[DFT (r2SCAN)] amorphous In-Ga-Zn oxide (In:Ga:Zn = 1:3:2), O atom (bonded to 3 Ga; 2.57 Å from the defect) at an O vacancy holding two H (charge 0; as two H on metals; the missing O was bonded to 2 Ga and 1 Zn; nearest metals Ga at 1.9 Å, Ga at 2.0 Å, Zn at 2.2 Å, Ga at 3.1 Å and Ga at 3.2 Å) (remark: not checked against measurements; a learned potential made the glass; with the core hole its sign may differ): initial-state ΔBE(O 1s) vs. the O mean in the defect-free film = 0.19 eV, initial-state O 1s core-level binding energy shift relative to the same atom in the defect-free structure = -0.35 eV
[LAK] C replacing O in amorphous Al2O3 between ruthenium (0001) electrodes, distance to the outermost electrode plane 1.3 Å, interface 1, neighbours: 2 Al, 1 Ru, sheet density 10.5×10¹³ cm⁻² (remark: one site in one model; the defect moves or rebonds away from this site; far spins add noise; not checked against measurements): formation energy for an electron chemical potential equal to the electrode Fermi level, using graphite and gas-phase O2 molecules as references = 4.04 eV
[rev-vdW-DF2] SiOC(CH3)(CHC(CH3)(O)) adsorbed on the Mo(111) surface: net adsorbate charge (Bader partitioning of the electron density) = -1.50 e, change in work function due to adsorption of one adsorbate per 1.2 nm² = -0.28 eV, harmonic ν_max of the adsorbate = 3032 cm-1
[r2SCAN + T-matrix and Boltzmann transport] cubic diamond (carbon), substitutional Cl dopant (Cl_C), defect charge +1, concentration 1e20 cm⁻³, carrier-phonon scattering not included (remark: this method missed its lab check on dopants that give free carriers): κL (300 K, defect mass perturbation only) = 876 W/m-K, lattice thermal conductivity κL at 300 K including only the force-constant perturbation of the defect = 550 W/m-K